Computed values

Formula & Space group & System & Functional & Remark & Result \\
\hline
a-InGaZnO$_{4}$ model prepared by cooling at 3 K/ps & - & O atom (bonded to 3 In and 1 Ga; 2.52 Å from the defect) at an O vacancy with one H 2.1 Å away (charge -1; as H on metal; the missing O was bonded to 2 In, 1 Ga and 1 Zn; the metals nearest to the vacant site are In at 1.3 Å, In at 2.1 Å, Ga at 2.3 Å, Zn at 2.7 Å and Ga at 3.4 Å) & LAK on r2SCAN geometries & such values missed their lab check; a learned potential made the glass; metals trap two of the electrons, and in HSE06 such forms are almost never as stable as charge +1 & NQCC C_Q for ¹⁷O -3.00 MHz \\
4H-silicon carbide & P6$_{3}$mc, hexagonal & complex formed by a native C interstitial and a native C interstitial (C$_{\mathrm{i}}$–C$_{\mathrm{i}}$), net spin 0 μB at charge +2 and 1 μB at charge +1 & HSE06 & such barriers missed their lab check, and real ones can be far lower & electron capture barrier from Marcus theory (initial charge state +2) 2.24 eV; classical hole trapping barrier from configuration-coordinate potential energy curves, defect charge +1 before capture 0.02 eV; Marcus barrier for valence-band hole capture by the +1 charge state 0.03 eV \\